Computed values

orthorhombic N3 Sr2 Ta1 [Cmc2$_1$]
functional: r²SCAN shifted to the HSE06 gap
a-axis refractive index at 589 nm: 2.36
refractive index at 589 nm for light polarized along b: 2.31
n$_c$(589 nm): 2.27

C14H10N2O [P-1]
functional: r²SCAN+rVV10 shifted to the HSE06 gap
refractive index (589 nm, 44° from c): 1.60
refractive index (589 nm, 51° from c): 2.06
n (λ = 589 nm, E at 37° to b): 2.21

rhombohedral Ho1 Pm3 Rb4 S8 [R$\bar{3}$m]
functional: r²SCAN+rVV10 shifted to the HSE06 gap
refractive index for 589 nm light polarised normal to the c axis: 2.31
n$_c$(589 nm): 2.18

monoclinic C$_7$H$_7$AgO$_3$S [P2$_1$/c]
functional: r²SCAN+rVV10 shifted to the HSE06 gap
refractive index (589 nm, 28° from c): 1.66
refractive index at 589 nm for light polarized along b: 1.84
refractive index at 589 nm in a direction 24° from the a axis: 1.89

C8H8CoN4O2S2 [P21/c]
functional: r²SCAN+rVV10 shifted to the HSE06 gap
refractive index (589 nm, 18° from c): 1.72
refractive index at 589 nm for light polarized along b: 1.87
refractive index at 589 nm in a direction 24° from the a axis: 2.45

monoclinic K2 O6 Pu1 Tl3 [C2/m]
functional: r²SCAN shifted to the HSE06 gap
refractive index at 589 nm nearly parallel to a*: 2.44
refractive index at 589 nm for light polarized along b: 2.47
refractive index (589 nm, 8° from c): 2.53

NaLiTcF6 [P-31c]
functional: r²SCAN shifted to the HSE06 gap
refractive index for 589 nm light polarised normal to the c axis: 1.54
n$_c$(589 nm): 1.51

monoclinic Br6 In1 Lu1 [C2]
functional: r²SCAN+rVV10 shifted to the HSE06 gap
refractive index at 589 nm for light polarized nearly perpendicular to the ab plane: 1.98
refractive index at 589 nm in a direction 3° from the a axis: 2.02
refractive index at 589 nm for light polarized along b: 2.02

tetragonal Al1 Po2 Tl1 [I4/mcm]
functional: r²SCAN shifted to the HSE06 gap + SOC
refractive index for 589 nm light polarised normal to the c axis: 3.88
n$_c$(589 nm): 4.52

monoclinic Ag1 Br6 K1 Mo1 [C2/c]
functional: r²SCAN+U+rVV10 shifted to the HSE06 gap
refractive index at 589 nm in a direction 35° from the a axis: 1.71
refractive index (589 nm, 33° from c): 1.83
refractive index at 589 nm for light polarized along b: 2.15

KCaSmBr6 [P-31c]
functional: r²SCAN+rVV10 shifted to the HSE06 gap
refractive index for 589 nm light polarised normal to the c axis: 1.78
n$_c$(589 nm): 1.77

orthorhombic Br3 Pb1 Rb1 [Pnma]
functional: r²SCAN+rVV10 shifted to the HSE06 gap
a-axis refractive index at 589 nm: 2.05
refractive index at 589 nm for light polarized along b: 2.13
n$_c$(589 nm): 2.09